First-principles data

DFT-HSE06 gives a Ge dangling bond back-bonded to three Ge atoms near the nitrided GeO2/Ge(001) interface (distance from interface 2 into the Ge: 0.9 Å) (remark: one site in one model; one charge is only metastable; this method failed its lab check on Si and SiC) a transition level above valence band of Ge (+1/0) of -0.34 eV.
TASK gives a Ge dangling bond (backed by two Ge and one O) with P in place of the Ge near the interface of Al2O3 on Ge(001) (0.8 Å below the upper Al2O3/Ge(001) interface (interface 1), in the Ge) (remark: one site in one model; the same calculation in HSE06 missed its lab check) a transition level above valence band of Ge (0/-2) of 0.43 eV.
DFT-HSE06 gives a Ge dangling bond (backed by two Ge and one O) near the interface of HfO2 on Ge(001) (0.3 Å into the Ge from interface 2, the lower (001) face of Ge against HfO2) (remark: one site in one model; one charge is only metastable; this method failed its lab check on Si and SiC) a transition level above valence band of Ge (+1/0) of -0.26 eV.